1. 4H-carborundum, silicon antisite on the carbon site complexed with fluorine at an interstitial site (Si(C)–Fᵢ), 4H polytype, charge +1, on the C site with 4 Si at 1.89 Å, atom: C with 5 Si at 1.92 to 2.38 Å, 4.0 Å from the defect: r²SCAN ΔSCF (remark: such values missed their lab check) C 1s core-level shift relative to the same site in the perfect crystal 0.76 eV, C 1s core-level binding energy shift relative to the average over C sites in the perfect crystal 0.78 eV, C 1s BE shift due to initial-state effects, relative to the same lattice site in the pristine bulk 0.88 eV, final-state contribution to the C 1s core-level shift relative to the same site in the perfect crystal -0.12 eV